Calculated properties

r2SCAN gives PbGeSbAs [R3m] a calculated energy band gap of 0.00 eV.
PBEsol predicts that ordered Y₃Sc₀.₅Al₀.₅N₄ [No. 12] (+1% biaxial strain in the (001) plane, other dimensions held) has a calculated smallest direct gap of 0.473 eV.
MS2 gives a nanosheet of GeC (-0.8% uniaxial strain along a shortest lattice vector) a VBM depth below vacuum of 4.92 eV.
PET-OMAD-S (machine-learned potential) predicts that Cd₂HgS₂Se [No. 156] has a Hill shear modulus of 14.21 GPa, a Young's modulus (Voigt–Reuss–Hill average) of 39.30 GPa, an elastic tensor component C11 of 80.58 GPa, an elastic tensor component C12 of 46.35 GPa, an elastic tensor component C13 of 40.47 GPa and an elastic tensor component C33 of 87.71 GPa.
PBEsol+U predicts that a sheet of CuCl2 (remark: doubtful: it relaxed to a cell whose proportions differ from the given one's by over 8%) has a largest on-site spin moment of 0.559 μB.
GFN1-xTB (tight binding) gives NbTi₅C₂N₂ [No. 5] (+1% biaxial strain in the (001) plane) a volume of 10.7 Å³/atom.
PBE predicts that pyrite-type SnO₂ [No. 205] (+2% biaxial strain in the (111) plane) has a lattice parameter a of 5.219 angstrom, a mass density of 7.049 g/cc, a mean NN distance of 2.113 angstrom, a shortest O–neighbor distance in the first coordination shell of 2.100 angstrom, a maximum distance from O to its first-shell neighbors of 2.155 angstrom and a strain along the (111) plane normal of -1.508 %. In experiments on unstrained SnO2 (cassiterite, P42/mnm), the density is 7.02 g/cm³ (specific gravity).
MACE-MPA-0 (machine-learned potential) gives TiAl₃C₃ [No. 194] (-1% biaxial strain in the (0001) plane) a volume of 10.9 Å³/atom.
PBEsol predicts that TiNi₄Al [No. 216] (-2.4% biaxial strain in the (001) plane, other dimensions held) has a DOS within ~0.2 eV of E_F of 0.811 states/eV per atom, an energy relative to the unstrained structure of 21.96 meV/atom and a mean in-plane normal stress in the tension-positive convention of -12.18 GPa.
PBEsol gives SrBiO2I [Cmcm] (-1.5% uniaxial strain along [100]) an effective mass of electrons of 0.52 m_0.
PBE gives HfPdSe₄ [No. 10] a DOS within ~0.2 eV of E_F of 0.277 states/eV per atom.
PBE+U gives Ca₄Fe₆ReO₁₆ [No. 42] a net magnetization of 0.04 μ_B/atom.
r2SCAN predicts that InNaO [No. 123] (+1.2% biaxial strain in the (001) plane) has a DOS within ~0.2 eV of E_F of 0.200 states/eV per atom and a ⟨v_F⟩ of 6.025 10⁵ m/s.
LDA gives ordered Mo₀.₇₅W₀.₂₅S₂ [No. 44] (+1.5% biaxial strain in the (010) plane, other dimensions held) a calculated energy band gap of 0.67 eV.
LDA predicts that ScIn3N4 [Pm-3m] has a volume of 12.1 Å³/atom.
PBEsol predicts that cinnabar-type HgTe (remark: doubtful) has a length of lattice vector c of 10.17 angstrom.
r2SCAN predicts that LaY₂ScO₆ [No. 156] has a volume of 13.6 Å³/atom.
PBE predicts that ordered ScIn₀.₅Ga₀.₅O₃ [No. 164] has a lattice parameter a of 3.402 angstrom, a length of lattice vector c of 12.59 angstrom, a mass density of 4.873 g/cc and a mean NN distance of 2.086 angstrom.
PBEsol predicts that ordered Cd₀.₅Zn₀.₅S [No. 156] has a lattice parameter a of 3.937 angstrom, a length of lattice vector c of 6.532 angstrom, a mass density of 4.581 g/cc, a mean NN distance of 2.373 angstrom, a shortest Cd–neighbor distance in the first coordination shell of 2.485 angstrom and a maximum distance from Cd to its first-shell neighbors of 2.514 angstrom.
PET-OMat-S (machine-learned potential) gives GaInN2 [R3m] a lowest zone-centre optic mode frequency (negative when imaginary) of 107.2 cm-1.
PBEsol gives Ag₂NiGeTe₄ [No. 121] a mass density of 7.773 g/cc, a mean NN distance of 2.621 angstrom, a lattice parameter a of 7.912 angstrom, a length of lattice vector c of 5.852 angstrom and an average distance from the Ni site to its 4 nearest neighbors of 2.462 angstrom.
PBEsol predicts that insoluble anhydrite (CaSO₄) has an E_form of -2.31 eV/atom. Experimentally, it has a formation enthalpy of -1434.1 kJ/mol (orthorhombic, 298 K).
PET-MAD-S 1.6 (machine-learned potential) gives NbAlB4 [Pmmm] (+2.4% biaxial strain in the (100) plane) a volume of 9.3 Å³/atom.
PBEsol predicts that Ru [Fm-3m] has an incompressibility of 338 GPa. Experiment gives Ru (P63/mmc) a bulk modulus of 320.8 GPa (298 K, isothermal).